Simulation summary

- Cs2NaLiMn2Te4 (space group C222): r2SCAN (remark: not the ground state) magnetic moment 1.0 μB/atom